According to r²SCAN with spin–orbit coupling, hole transport in C₅H₈LiNO₄ (space group #1) (remark: The holes are so heavy that they may hop rather than move in bands, which the calculation assumes) has a maximum PF/τ at room temperature of 8.0 ×10¹⁰ W/(m K² s), a maximum PF/τ at 600 K of 8.0 ×10¹⁰ W/(m K² s) and a maximum PF/τ at 900 K of 7.3 ×10¹⁰ W/(m K² s).